Calculated properties

| Formula | System | Theory | Remark | Result |
|---|---|---|---|---|
| the reaction Al(iPr-amd)Cl* → Al(iPr-amd)* + Cl* on Al/Cu-terminated η2-CuAl(001) (axes b < c < a) | iPr-amd: N,N'-diisopropylacetamidinate | RPBE//rev-vdW-DF2 | this method puts whole depositions too far uphill | reaction energy at infinite separation of the adsorbed species 0.21 eV |
| the reaction CH3CH2OH* → CH3CHOH* + H* on Mo(110) precovered with 2.3 acac per nm² | 1.75 nm² cell, acac: acetylacetonate | rev-vdW-DF2 | not checked against measurements; the layer has a lower arrangement that the search missed | reaction energy at infinite separation of the adsorbed species -0.02 eV |
| bare Si(001)-(2×1) surface, biaxial strain +3.0% | reaction C (second layer) + Si (top layer) → C (top layer) + Si (second layer) (direct exchange between the top two layers; the two bonded atoms swap places directly, with no adatom or vacancy to help), cell cross-section 2.51 nm² parallel to the surface | r2SCAN+rVV10 | not checked against measurements; a bare dimer is flat rather than buckled in some state; on this stretched face a flat dimer may be lower; the reference surface relaxed to a lower form; the surface rearranged as it relaxed | E_rxn -0.61 eV |
| the reaction SiClOCH3* → SiOCH3* + Cl* on Si-terminated ZrSi2(021) (axes c < a < b) | - | optB88-vdW//rev-vdW-DF2 | not checked against measurements | reaction energy at infinite separation of the adsorbed species -0.64 eV |
| amorphous MgSiO3 | reaction Mg-O + NH3 → Mg-NH2 + H-O of one molecule with one Mg-O bond, at one 2.19 Å bond picked as typical, with the attacked Mg bonded to 6 O, and the leaving O to 1 Si and 3 Mg at angles of 90°, 90° and 99° to the bond | r2SCAN+rVV10 | this method missed its lab check on reaction energies; a learned potential made the glass; other bonds change too; the search is unsure in glasses with a metal | ΔEr with respect to the isolated gas molecule and the empty glass host (exothermic if < 0) 1.19 eV |
| bond-switch-generated a-SiO₂ of normal density | reaction Si-O + H2 → Si-H + H-O of one molecule with one Si-O bond, site selected as typical, Si–O distance 1.61 Å, first shell of 4 O for the attacked Si and 2 Si for the leaving O, Si–O–Si = 146° | rev-vdW-DF2 on r2SCAN+rVV10 geometries | the same calculation in r2SCAN+rVV10 missed its lab check on reaction energies; the glass is a bond-switching model | ΔEr with respect to the isolated gas molecule and the empty glass host (exothermic if < 0) 1.59 eV |
| OH- and H-covered (101̄0) face of AlN (one OH on each topmost aluminum, one H on each topmost nitrogen) | etch step *Al + *NH + HCl(g) + H2O(g) → *Al-Cl + *NH-H + H2O(g) (HCl splitting its H-Cl bond over Al and NH, with H2O as the proton's relay), computational cell spanning 0.93 nm² in the surface plane | HSE06-D3(BJ)//r2SCAN+rVV10 | not checked against measurements; other bonds change too; the surface is metastable, as it has a lower form | reaction energy ΔE at the most favourable site found (isolated reactants to isolated products) 1.18 eV |
| reaction AlH2(N(CH3)2)* → AlH2* + N(CH3)2* on Al/Cu-terminated θ-CuAl2(101) | - | r2SCAN+rVV10//rev-vdW-DF2 | this method puts whole depositions too far uphill | reaction energy at infinite separation of the adsorbed species 0.39 eV |
| SiOC(CH₃)(CHC(CH₃)(O))_ad → acac_ad + Si_ad on iridium (100) | acac: acetylacetonate | rev-vdW-DF2 | not checked against measurements | reaction energy at infinite separation of the adsorbed species -0.27 eV |
| the reaction Co(tmeda)Cl2* + H* → Co(tmeda)Cl* + HCl* on Co(0001) | tmeda: tetramethylethylenediamine | r2SCAN+rVV10//rev-vdW-DF2 | this method puts whole depositions too far uphill; a bond is so stretched that an adsorbate may be little more than its pieces; a pose with a barely broken bond is lower | reaction energy at infinite separation of the adsorbed species 2.24 eV |
| Si₀.₅Ge₀.₅(100)-(2×1), with one F on each dimer atom | etch step F(g) → F (on its neighbour Si), with none of the surface's bonds parted, though Ge-Si is stretched to 3.0 Å (the first reaction of F• near the Ge-Si back bond of (*Si)2(*SiF)GeF), near the site: one Si atom starts bonded to Si at 2.35, Ge at 2.39, Ge at 2.40, Ge at 2.40 Å, 1.22 nm² cell | r2SCAN+rVV10 | not checked against measurements; its electronic state is in doubt; one random arrangement of the alloy | ΔE from the separated reactants to the product -3.61 eV |
| the reaction Al(CH3CH(CH2)CH3)F* → AlF* + CH3CH(CH2)CH3* on Al-terminated Ni2Al3(10-11) | - | optB88-vdW//rev-vdW-DF2 | this method puts whole depositions too far uphill | reaction energy at infinite separation of the adsorbed species -0.31 eV |
| bare AlAs(110) surface | reaction Mg (adatom) + Al (top layer) → Mg (top layer) + Al (adatom) (an adatom's exchange into the top layer), cell cross-section 1.36 nm² parallel to the surface | r2SCAN+rVV10 | not checked against measurements | E_rxn 0.11 eV |
| reaction AlCpI* → AlI* + (Cp)* on Al-terminated D023-ZrAl3(110) | - | RPBE//rev-vdW-DF2 | this method puts whole depositions too far uphill | reaction energy at infinite separation of the adsorbed species 0.08 eV |
| the reaction SiF3CH3* → SiF2CH3* + F* on Si-terminated Mo5Si3(110) | - | r2SCAN+rVV10//rev-vdW-DF2 | not checked against measurements | reaction energy at infinite separation of the adsorbed species -0.18 eV |
| amorphous TeO₂ network | reaction Te-O + H2O → Te-OH + H-O of one molecule with one Te-O bond, lowest-lying among such bonds considered | r2SCAN on r2SCAN+rVV10 geometries | the same calculation in r2SCAN+rVV10 missed its lab check on reaction energies; a learned potential made the glass; the attacked bond doesn't fully break | ΔEr with respect to the isolated gas molecule and the empty glass host (exothermic if < 0) -0.44 eV |